Task: estimate the vdW-DF2 result for MoCl₅ adsorbed on TiN(111) whose next N layer is made up entirely of O, with one H per three O, attached to O (coverage 1.08 per nm², intact) (remark: an idealized termination; a bond of the surface opens).
Answer: shortest bond from adsorbate Cl to surface Ti 2.45 Å